Calculated properties

PBE+U run on Cu₂In₂STeSe₂ (#5) (remark: doubtful: it includes the strain energy of another functional's geometry) finished: alloy formation enthalpy from the C2 parent compounds Cu₂In₂SSe₃ and Cu₂In₂STe₃ = 4.706 meV/atom
PBE run on Cu₂In₂STe₂Se (#1) finished: alloy formation enthalpy from the C2 parent compounds Cu₂In₂SSe₃ and Cu₂In₂STe₃ = 2.903 meV/atom